Calculated properties

Compound  Space group  Case  Method  Result
LaPtPdIn2  P4/nmm  -  PBEsol+DMFT  max. long-lived d moment (PM state) 0.014 μ_B; largest instantaneous d-shell magnetic moment 0.679 μ_B; mass enhancement m*/m 1.006
Zr₄RuSi₄  C2/m  under +3.6% shear between [010] and [001]  PBEsol+DMFT  max. long-lived d moment (PM state) 0.061 μ_B; largest instantaneous d-shell magnetic moment 1.468 μ_B; mass enhancement m*/m 1.036
TaCo₄Al₅  P4/mmm  +1% (001) biaxial strain  PBEsol+DMFT  max. long-lived d moment (PM state) 0.201 μ_B; largest instantaneous d-shell magnetic moment 1.330 μ_B; mass enhancement m*/m 1.362
ReMoP₂  P6₃/mmc  -  PBEsol+DMFT  max. long-lived d moment (PM state) 0.000 μ_B; largest instantaneous d-shell magnetic moment 1.712 μ_B; mass enhancement m*/m 1.031
Ba₂RuFeO₆  I4/mmm  -  PBEsol+DMFT  max. long-lived d moment (PM state) 4.627 μ_B; largest instantaneous d-shell magnetic moment 4.664 μ_B
TiAlO3  Pnma  +4.5% biaxial strain in the (001) plane  PBEsol+DMFT  max. long-lived d moment (PM state) 0.969 μ_B; largest instantaneous d-shell magnetic moment 1.311 μ_B
NbAu6Ag  C2/m  -  PBEsol+DMFT  max. long-lived d moment (PM state) 0.318 μ_B; largest instantaneous d-shell magnetic moment 1.835 μ_B; mass enhancement m*/m 1.139
BaRhSi  P2₁3  -3% (110) biaxial strain  PBEsol+DMFT  max. long-lived d moment (PM state) 0.054 μ_B; largest instantaneous d-shell magnetic moment 1.062 μ_B; mass enhancement m*/m 1.033